First-principles data

Within r2SCAN+SOC, InAl3AsSb3 (space group Cm) is found to have a calculated smallest direct gap of 0.607 eV.
the (10-10) CrNi5 surface (space group P-62m, no. 189) (14.7 Å slab) was studied in DFT (PBEsol), where its density of states within about 0.2 eV of the Fermi level equals 1.497 states/eV per atom, its spin polarisation near the Fermi level equals 7.04 % and its largest spin moment on one atom equals 1.076 μB.
A tantalum atom occupying a platinum lattice site (Ta_Pt) in NbSnPtS6 (space group P3m1, no. 156) (1 of 4 replaced) was studied in MACE-MPA-0 (machine-learned potential) (remark: doubtful: it includes the strain energy of another functional's geometry), where its substitution energy equals -1.4 eV.
Within DFT (r2SCAN), a bismuth atom occupying a silicon lattice site (Bi_Si) (site 4 of 5) in Si5C7 (space group Pmm2, no. 25) (1 of 20 replaced) is found to have a density of states within about 0.4 eV of the Fermi level of 0.137 states/eV per atom.